Computed values

DFT-PBEsol predicts that Sc4TiAs5 in I4/m has a density of electronic states g(E) within roughly 0.4 eV on either side of the Fermi level of 0.336 states/eV per atom.